Computed values

| Crystal | Symmetry | System | Theory | Work function [eV] |
|---|---|---|---|---|
| RuFe2Al3 | P4/mmm | (110) surface, 6.2 Å film | GGA-PBEsol | 4.84 |
| (10-10)-oriented Ir<sub>2</sub>Cr surface | P-62m | 18.5 Å thick layer | BLYP | 4.38 |